crystal, system, functional, remark, ionization energy [eV]
Cd1 Se2 Sn1, "two-dimensional (2D) nanosheet, uniaxially strained by +0.75% along a shortest lattice vector", PBEsol, doubtful, 5.5
S2 Se2 Si1 Sn1, "two-dimensional (2D) nanosheet, using the SnGeS2Se2 cell parameters", r2SCAN, doubtful, 6.5
InB2N3, "sheet, +3% uniaxial strain in its plane, at right angles to a shortest lattice vector, other dimensions held", PBE, -, 5.2
In2TaNbP4Cl4, sheet, PBE, doubtful, 6.1
Br3 Cl3 Co2, two-dimensional (2D) nanosheet, LDA, doubtful, 6.5
S1 Se1 Sn1, "two-dimensional (2D) nanosheet, strained -2% along both in-plane axes", HSE06@PBE, doubtful, 6.5
Bi3 Ge2 Sb1 Te8, "two-dimensional (2D) nanosheet, strained -1.5% along both in-plane axes", r2SCAN, -, 5.1
Mo1 S4 W1, two-dimensional (2D) nanosheet, PBE, -, 5.8
Bi1 Ge1 Sb1 Te4, "two-dimensional (2D) nanosheet, uniaxially strained by +3% along a shortest lattice vector", LDA, doubtful, 4.6
S1 Se3 W2, two-dimensional (2D) nanosheet, PBEsol, doubtful, 5.1
Br4 Co1 Ni1, two-dimensional (2D) nanosheet, LDA+U, -, 7.0
Al2 Se1 Te1, "two-dimensional (2D) nanosheet, strained +1% along both in-plane axes", PBEsol, -, 5.5
Bi1 Sb1 Se1 Te2, "two-dimensional (2D) nanosheet, uniaxially strained in-plane by +3.2%, normal to a shortest lattice vector, remaining dimensions unchanged", HSE06@PBE, doubtful, 5.6
S3 Sb2, two-dimensional (2D) nanosheet, HSEsol, -, 5.8
Sb1 Sc1 Se2 Te1, two-dimensional (2D) nanosheet, HSE06, doubtful, 6.4
Ga4 S1 Se3, two-dimensional (2D) nanosheet, HSE06@PBE, doubtful, 6.3
Bi1 Sb5 Se9, "two-dimensional (2D) nanosheet, uniaxially strained in-plane by +2.4%, normal to a shortest lattice vector, remaining dimensions unchanged", WC, -, 5.5
GePH6F, sheet, TPSS, doubtful, 7.1
Hf1 Pt1 S4, "two-dimensional (2D) nanosheet, strained +0.5% along both in-plane axes", PBE, -, 6.0
WPCl, "sheet, +4% biaxial strain in its plane", rSCAN, doubtful, 6.3
Cd1 I2, two-dimensional (2D) nanosheet, r2SCAN+rVV10, -, 6.6
Cl2 Pb1, "two-dimensional (2D) nanosheet, strained +4.5% along both in-plane axes", PBEsol, -, 7.2
Hf1 Se4 Zr1, two-dimensional (2D) nanosheet, LDA, -, 5.6
Hf2 S3 Se1, two-dimensional (2D) nanosheet, r2SCAN, -, 6.3